Calculated properties

DD-RSH-CAM with spin-orbit coupling run on Ga8O28Si7Sn (P1) finished: computed band gap = 7.12 eV
hybrid DFT (HSE06) run on CaF6Ge (R-3) finished: computed band gap = 8.95 eV
hybrid DFT (HSE06) run on Cs2F6Hf (P-3m1) finished: computed band gap = 9.58 eV
r2SCAN+rVV10 run on LiH9C5O2 (P2_1/c) finished: ε_STH − ε_VBM = 2.15 eV, self-trapping energy E_ST of a hole = 0.91 eV